Computed values

amorphous Si3N4 with 4.3 NH2 and 4.3 NH per 100 Å² of surface, inhibitor layer of 1-octanethiol (bound by OctSH + NH2* → C8H17S* + NH3), surface cell area 1.16 nm² / HSE06-D3(BJ)//r²SCAN+rVV10 (remark: r2SCAN+rVV10 missed its lab check on layers' densities and losses; one patch of a glass that a learned potential made; the slab has a lower form; this layer may not form) / differential reaction energy per molecule between coverages of 0 and 0.9 nm⁻² -0.94 eV / differential reaction energy per molecule between coverages of 0.9 and 1.7 nm⁻² -0.80 eV / differential reaction energy per molecule between coverages of 1.7 and 2.6 nm⁻² -0.48 eV / differential reaction energy per molecule between coverages of 2.6 and 3.4 nm⁻² -0.48 eV / differential reaction energy per molecule between coverages of 3.4 and 4.3 nm⁻² 0.10 eV
Nb,N-codoped monoclinic Hf0.5Zr0.5O2 (P21/c) with Nb on 12.5% of cation sites and N on 6.25% of anion sites, fully relaxed, single Hf14Zr14Nb4O60N4 SQS / DFT-PBEsol (remark: not checked against measurements) / energy referenced to the polar Pca21 structure -67.8 meV per formula unit
reaction ZnCl(OSiH3)(g) → Zn(OSiH3)(g) + Cl(g) / ωB97M-V//ωB97X-D3(BJ) (remark: not checked against measurements) / dissociation energy at 0 K 4.48 eV
B-Ta2O5 [C2/c], interstitial Ar / r²SCAN with HSE06 band edges (remark: a lower state may be missing; the carriers may be the host's own; the host's gap is unsure; the carriers probably lie mostly on the host's atoms; the guest may have taken a host atom's site) / transition level ε(3+/0) measured from the VBM 1.60 eV / transition level ε(3+/0) measured down from the CBM 3.14 eV
oxygen vacancy near the a-HfO2/a-In3GaZn2O8 interface, 0.5 Å into the amorphous In3GaZn2O8 from interface 1, total charge +2, reaction: H in the O vacancy + H on a nearby anion → the vacancy + H2 / DFT-r2SCAN (remark: one path at one site in one model; the reactants have a lower arrangement; not checked against measurements) / forward activation energy 0.78 eV / ΔE = E_final − E_initial 0.67 eV
amorphous ternary oxide containing gallium and zinc in a mole ratio of 2 to 1, Ga atom (neighbours O at 1.86, 1.88, 1.93 and 1.97 Å; nearest metal Ga at 2.77 Å; 2.04 Å from the defect) at an O vacancy (charge +1; the missing O was bonded to 2 Ga and 2 Zn; nearest metals Ga at 1.8 Å, Ga at 2.0 Å, Zn at 2.5 Å, Zn at 2.5 Å and Zn at 2.8 Å) / LAK on r²SCAN geometries (remark: a learned potential made the glass; this form is never the stable one in HSE06) / s-projected atomic spin population (PAW sphere) 0.035 electrons / atomic p spin population (PAW sphere) 0.036 electrons / net spin of d character in the atom's projector augmented-wave sphere 0.011 electrons
ZrRuSi [P-62m, no. 189], cell and coordinates from the r²SCAN meta-GGA / r²SCAN + spin-orbit coupling / resistivity–mean free path product for transport along a, constant-λ approximation 42.0 ×10⁻¹⁶ Ω m² / ρλ along the c axis at constant λ 6.70 ×10⁻¹⁶ Ω m² / resistivity × mean free path (constant MFP, based on direction-averaged conductivity) 15.2 ×10⁻¹⁶ Ω m²
gas-phase dissociative ionization e⁻ + Mo(EtCp)2H2 → Mo(EtCp)2H + H⁺ + 2 e⁻ / PBE0-D3(BJ)//ωB97X-D3(BJ) (remark: not checked against measurements) / thermochemical threshold E_th(0 K) 16.33 eV
pair of neutral O and Na atoms in vacuum, spin treatment: unrestricted, state: lowest found / scalar-relativistic Hartree-Fock (remark: unlike r2SCAN's) / N_α − N_β at R = 0.35 Å 5
the reaction TiF3* → TiF2* + F* on Si-terminated C54-TiSi2(111) precovered with 8.8 Si per nm², 1.36 nm² cell / rev-vdW-DF2 / transition-state Ti–F bond length for the bond being broken 3.50 Å / ν‡ (magnitude of the imaginary frequency, fixed slab) 34 cm⁻¹ / net charge on the adsorbate at the saddle point (Bader partitioning) -0.37 e / ZPE difference between transition state and initial state -0.01 eV
YPd [Cmcm, no. 63], axes a < c < b / PBEsol + Boltzmann transport with electron-phonon scattering (remark: the same calculation in r2SCAN missed its lab check) / ρ_ph along the a axis at 295 K 14.2 μΩ cm / phonon-limited electrical resistivity along b at 295 K 24.4 μΩ cm / electron-phonon resistivity at 295 K along [001] 10.2 μΩ cm / phonon-limited ρ (295 K, from direction-averaged σ) 14.3 μΩ cm / electron mean free path at 295 K, ρλ/ρ_ph 8.58 nm
gaseous tBuSH, name: tert-butanethiol / ωB97X-D3(BJ) / Hirshfeld q_min(CH3) 0.01 e / most positive Hirshfeld fragment charge of any CH3 unit 0.03 e / Hirshfeld partial charge on the carbon bearing no hydrogen -0.01 e / sum of Hirshfeld atomic charges in the SH group -0.03 e
gas-phase reaction SiCl3(CH2CH2CH3) + HOSiH2OSiH2OH → SiCl2(CH2CH2CH3)(OSiH2OSiH2OH) + HCl, path: proton relay through the neighboring OH; second reactant: a molecular model of a pair of neighbouring silanols; surface modeled: silica / ωB97X-D3(BJ) / Δ‡S at 298 K and 1 bar (singlet PES, referenced to separated reactants) -226.5 J/(mol K) / ZPE(TS) − ΣZPE(isolated reactants) for the singlet path -1.2 kJ mol⁻¹
low-density amorphous InGaZnO4 (5.24 g/cm³), In atom (bonded to 5 O at 2.04 to 2.31 Å), pristine, quenched model 4 / DFT-r2SCAN (remark: such values missed their lab check, which had only other elements; a learned potential made the glass) / ¹¹⁵In nuclear quadrupole coupling constant (C_Q) -372 MHz / electric field gradient asymmetry parameter 0.57
the gas-phase dissociative ionization e⁻ + CoCl(CO) → Co(CO)⁺ + Cl + 2 e⁻ / CCSD(T)//ωB97X-D3(BJ) (remark: not checked against measurements) / thermochemical threshold E_th(0 K) 11.59 eV
single Cr atom on free-standing monolayer 1H-MoTe2 with one Te of the top layer substituted by O, in its adsorbed configuration, reached from the upper face / r²SCAN+rVV10 (remark: this method missed its lab check) / height relative to the layer mid-plane (negative below) 2.86 Å
gas-phase dissociative ionization e⁻ + Zn(OEt)2 → Zn(OEt) + OEt⁺ (rearranged) + 2 e⁻ / ωB97M-V//ωB97X-D3(BJ) (remark: not checked against measurements) / thermochemical threshold E_th(0 K) 9.79 eV
(0001) surface of ruthenium with every fcc hollow occupied by one hydrogen atom, O atom (in CHOS; bonded to C) of reacted COS (turned into CHOS (with H from the slab, on Ru)), surface coverage 0.99 nm⁻² / PBEsol ΔSCF on r²SCAN+rVV10 geometries (remark: its lab check passed, but had no case like this; other products may be lower; a charge-transfer final state, so the main line may lie higher) / BE(O 1s) relative to the Fermi edge with single-line experimental calibration 531.33 eV
orthorhombic Hf0.5Zr0.5O2(100) on amorphous Al2O3, Al atom (bonded to 5 O at 1.81 to 1.98 Å; 2.3 Å into the amorphous Al2O3 from the interface) in a stack / DFT-HSE06 (remark: one small model of the interface; the alloy is an ordered stand-in) / q_IAO(Al) in the ground state 1.32 e
slab model of the monoclinic ZrO2 (001) surface (P21/c, free-standing, 6 cation layers), with 1 adsorbed NH3 per face in a 27 Å² surface unit cell / r²SCAN+rVV10 (remark: not checked against measurements) / average Bader charge on the cations of cation plane 1, counting inwards from the surface (mean of the two sides) 2.62 e / average Bader charge on the cations of cation plane 2, counting inwards from the surface (mean of the two sides) 2.67 e / average Bader charge on the cations of cation plane 3, counting inwards from the surface (mean of the two sides) 2.67 e
α-quartz SiO2(0001) (9.7 geminal silanols per nm²) with adsorbed HfCl4, non-dissociative adsorption, θ = 0.70 nm⁻² / CCSD(T)-corrected RPA+rSE//r²SCAN+rVV10 (remark: not checked against measurements) / adsorption energy (negative if bound) -1.15 eV
gaseous Mo(CO)2(CNMe), name: dicarbonyl(methyl isocyanide)molybdenum / ωB97X-D3(BJ) / net Hirshfeld charge on the Mo atom 0.45 e / Hirshfeld charge on each CO ligand -0.23 e / Hirshfeld charge on the methyl isocyanide ligand 0.00 e
HMe-amd adsorbed on Si-terminated CoSi2(111), HMe-amd: N,N'-dimethylacetamidine / r²SCAN+rVV10//rev-vdW-DF2 (remark: the same calculation in rev-vdW-DF2 missed its lab check on binding energies) / ΔG_ads (harmonic approximation, 200 °C, 10 Pa) -0.34 eV / ΔG_ads (harmonic approximation, 300 °C, 10 Pa) -0.06 eV / ΔG_ads (harmonic approximation, 400 °C, 10 Pa) 0.21 eV
pair of neutral He and Ru atoms in vacuum, lowest-energy state found, with respect to the isolated atoms / scalar-relativistic Hartree-Fock (remark: not checked against measurements) / E_int at R = 0.7 Å 69.46 eV / E_int at R = 0.8 Å 42.91 eV / E_int at R = 0.9 Å 27.17 eV / E_int at R = 1 Å 17.46 eV / E_int at R = 1.1 Å 11.39 eV / E_int at R = 1.2 Å 7.588 eV